Simulation summary

DFT (r2SCAN) predicts that AcGaO3 (R-3c) has a volume of 12 Å³ per atom.

DFT (r2SCAN) gives Hf$_{2}$Nb$_{3}$CuSi$_{3}$ (Pnma) a volume of 16 Å³ per atom.

DFT (r2SCAN) predicts that NaBaAlWO$_{6}$ (F$\bar{4}$3m) has a bulk modulus of 183 GPa.

r2SCAN+rVV10 gives RuTeS (Pca2$_{1}$) a net moment of 0.0 μB per atom.

r2SCAN+rVV10 predicts that Ag$_{3}$F$_{2}$ (C2/m) has an energy of formation of -1.0 eV per atom.

DFT (r2SCAN) predicts that the (110) facet of YbCoGe$_{2}$ (Cmcm) (spin-unpolarized) has a surface energy of 1.2 J/m².

DFT (r2SCAN) gives the (11$\bar{2}$0) facet of Zn$_{3}$Ga$_{24}$N$_{27}$H$_{2}$ (R3m) a surface energy of 1.6 J/m².

DFT (r2SCAN) gives Ba$_{2}$Sr$_{4}$C$_{9}$ (C2/m) an energy of formation of -0.1 eV per atom.